Simulation summary

gas-phase reaction Zr(MeCp)Br3 → Zr(MeCp)Br2 + Br by PBE0-D3(BJ) -> R(Zr-Br_LG) in the reactant, LG = leaving group 2.511 Å, cumulative Wiberg-Mayer bond order of the leaving ligand to the remaining fragment 1.00, relaxed bond force constant k_relaxed for the bond that dissociates 178 N/m, atoms-in-molecules (AIM) charge on the leaving ligand in the reactant -0.60 e, electronic dissociation energy to frozen fragments 439 kJ/mol